DFT results

Ag3IBr2Cl2 in C2/m
functional: r²SCAN+D4
electric field gradient V_zz at the I site: 191.04 10²¹ V/m²
asymmetry parameter of the electric field gradient at the iodine site: 0.02
¹²⁷I NQR frequency ν_2 (±3/2 ↔ ±5/2): 953.3 MHz

tetragonal AuI₂Cl in P4̄2₁m, element: I
functional: LDA
electric field gradient V_zz at the I site: 96.59 10²¹ V/m²
asymmetry parameter of the electric field gradient at the iodine site: 0.46
¹²⁷I quadrupolar coupling constant C_Q: 1606.8 MHz
¹²⁷I NQR frequency ν_2 (±3/2 ↔ ±5/2): 464.5 MHz

monoclinic GaICl₄ in C2/c
functional: r²SCAN+D4
electric field gradient V_zz at the I site: 200.09 10²¹ V/m²
asymmetry parameter of the electric field gradient at the iodine site: 0.05
¹²⁷I NQR frequency ν_2 (±3/2 ↔ ±5/2): 998.1 MHz

monoclinic AlICl₆ in P2₁
functional: r²SCAN+D4
electric field gradient V_zz at the I site: -177.38 10²¹ V/m²
asymmetry parameter of the electric field gradient at the iodine site: 0.11
¹²⁷I NQR frequency ν_2 (±3/2 ↔ ±5/2): 883.0 MHz

monoclinic SnHSI in C2/m
functional: r2SCAN
electric field gradient V_zz at the I site: 26.23 10²¹ V/m²
asymmetry parameter of the electric field gradient at the iodine site: 0.29
¹²⁷I NQR frequency ν_2 (±3/2 ↔ ±5/2): 128.8 MHz